Computed values

| formula | symmetry | method | result |
|---|---|---|---|
| TiOs3Be8 | P3m1 | r2SCAN meta-GGA | distance between nearest beryllium atoms 2.12 Å; shortest Os–Be distance 2.50 Å; shortest Ti–Be distance 2.56 Å |
| half-Heusler ThRhSb | - | r2SCAN+rVV10 | shortest Rh–Sb distance 2.89 Å; shortest Th–Rh distance 2.89 Å |
| MgCu5Au6 | Immm | r2SCAN meta-GGA | shortest Cu–Au distance 2.65 Å; shortest Mg–Au distance 2.75 Å |
| Pu₂TeF₃ | C2/m | r2SCAN meta-GGA | shortest Pu–F distance 2.38 Å; shortest Pu–Te distance 3.31 Å |
| CuAuSe2S2 | P21/m | r2SCAN meta-GGA | shortest Se–S distance 2.27 Å; shortest Cu–S distance 2.30 Å; shortest Au–S distance 2.38 Å |
| YPd₆Al | P4/mmm | r2SCAN meta-GGA | shortest Pd–Al distance 2.70 Å; distance between nearest palladium atoms 2.70 Å; shortest Y–Pd distance 2.86 Å |
| Ti₆Pd₇Al₁₆ | Fm3̄m | r2SCAN meta-GGA | shortest Pd–Al distance 2.48 Å; shortest Ti–Al distance 2.79 Å |
| CaPdGe₃ | P2/m | r2SCAN meta-GGA | shortest Pd–Ge distance 2.44 Å; distance between nearest germanium atoms 2.45 Å; shortest Ca–Pd distance 3.17 Å |
| SrPbSiO₄ | P2₁2₁2₁ | r2SCAN meta-GGA | shortest Si–O distance 1.62 Å; shortest Pb–O distance 2.27 Å; shortest Sr–O distance 2.50 Å |
| U₂Ir₂Sn | P4/mbm | r2SCAN meta-GGA | shortest U–Ir distance 2.78 Å; shortest Ir–Sn distance 2.98 Å |
| LiCeHf₂N₄ | Cmcm | r2SCAN meta-GGA | shortest Li–N distance 1.89 Å; shortest Hf–N distance 2.14 Å; shortest Ce–N distance 2.43 Å |
| Zr₂PtSi₂ | C2/m | r2SCAN meta-GGA | distance between nearest silicon atoms 2.38 Å; shortest Pt–Si distance 2.41 Å; shortest Zr–Si distance 2.74 Å |